DFT results

B₅N₃P₂ [Imm2, orthorhombic], substitutional carbon on the nitrogen site (site 2 of 2), substitution level 1/21; r²SCAN; ΔE_sub 1.2 eV
BaCoSi2, (100) film, about 10 Å thick (on the ordered crystal's own axes), with Ca for the outermost Ba; SOGGA; density of states within about 0.2 eV of the Fermi energy 0.776 states/eV per atom